Simulation summary

Calculations on Rb₂GaAlSn₄ in #4 with r2SCAN yield a κ_ph,a (300 K, r2SCAN BTE) of 0.99 W/m·K, a κ_ph(300 K) parallel to b from the Peierls–Boltzmann equation at the r²SCAN level of 1.01 W/m·K, a lattice thermal conductivity along the c axis at 300 K (BTE, r2SCAN) of 0.70 W/m·K, a phonon mean free path at 50% cumulative lattice thermal conductivity at 300 K (BTE, r2SCAN) of 24.6 nm, a r2SCAN-BTE orientationally averaged lattice thermal conductivity at 300 K in the isotopically pure limit of 0.90 W/m·K and a τ_4ph⁻¹/τ_tot⁻¹ for heat-carrying modes (r2SCAN-BTE, T = 300 K) of 10.0 %.
Calculations on AgCuGa2O4 in P-6m2 with r2SCAN yield a κ_ph,a (300 K, r2SCAN BTE) of 19.74 W/m·K, a κ_ph(300 K) parallel to b from the Peierls–Boltzmann equation at the r²SCAN level of 19.74 W/m·K, a lattice thermal conductivity along the c axis at 300 K (BTE, r2SCAN) of 27.91 W/m·K, a phonon mean free path at 50% cumulative lattice thermal conductivity at 300 K (BTE, r2SCAN) of 66.8 nm, a r2SCAN-BTE orientationally averaged lattice thermal conductivity at 300 K in the isotopically pure limit of 22.90 W/m·K and a τ_4ph⁻¹/τ_tot⁻¹ for heat-carrying modes (r2SCAN-BTE, T = 300 K) of 9.2 %.
With r2SCAN, we obtain for SrPt₄As₆ in #15 a κ_ph,a (300 K, r2SCAN BTE) of 8.89 W/m·K, a κ_ph(300 K) parallel to b from the Peierls–Boltzmann equation at the r²SCAN level of 10.07 W/m·K, a lattice thermal conductivity along the c axis at 300 K (BTE, r2SCAN) of 8.58 W/m·K, a phonon mean free path at 50% cumulative lattice thermal conductivity at 300 K (BTE, r2SCAN) of 91.4 nm, a r2SCAN-BTE orientationally averaged lattice thermal conductivity at 300 K in the isotopically pure limit of 9.21 W/m·K and a τ_4ph⁻¹/τ_tot⁻¹ for heat-carrying modes (r2SCAN-BTE, T = 300 K) of 4.0 %.
With r2SCAN, we obtain for Rb₃Ba₄AgHf₂Zr₂Nb₄O₂₄ in #35 a κ_ph,a (300 K, r2SCAN BTE) of 2.93 W/m·K, a κ_ph(300 K) parallel to b from the Peierls–Boltzmann equation at the r²SCAN level of 3.00 W/m·K, a lattice thermal conductivity along the c axis at 300 K (BTE, r2SCAN) of 2.70 W/m·K, a phonon mean free path at 50% cumulative lattice thermal conductivity at 300 K (BTE, r2SCAN) of 5.3 nm, a r2SCAN-BTE orientationally averaged lattice thermal conductivity at 300 K in the isotopically pure limit of 2.89 W/m·K and a τ_4ph⁻¹/τ_tot⁻¹ for heat-carrying modes (r2SCAN-BTE, T = 300 K) of 14.5 %.